Simulation summary

Compound  Functional  Remark  ion-clamped dielectric constant  Total static dielectric constant
amorphous B0.45Si0.32P0.23O1.89  r2SCAN+rVV10  a learned potential made the glass; the cells have voids  2.20  4.01
amorphous Zr63Al22Si8Hf7 oxide  r2SCAN+rVV10  a learned potential made the glass  4.12  19.0
amorphous hafnium silicon oxynitride (Hf0.7Si0.3O0.8N0.8)  r2SCAN+rVV10  a learned potential made the glass  5.12  19.3
amorphous Hf0.77Ta0.17Al0.06O2.06  r2SCAN+rVV10  a learned potential made the glass  4.30  19.6
amorphous Hf0.37La0.31Al0.25Ta0.07O1.75  r2SCAN+rVV10  a learned potential made the glass  3.92  19.0
amorphous Ta0.52Zn0.19Ti0.17Ge0.12O2.07  r2SCAN+rVV10  a learned potential made the glass  4.29  18.8
amorphous aluminum boron zirconium oxynitride (Al0.7B0.25Zr0.05O1.053N0.315)  r2SCAN+rVV10  a learned potential made the glass  3.17  8.63
amorphous hafnium yttrium oxynitride (Hf0.7Y0.3O0.925N0.617)  r2SCAN+rVV10  a learned potential made the glass  5.31  26.3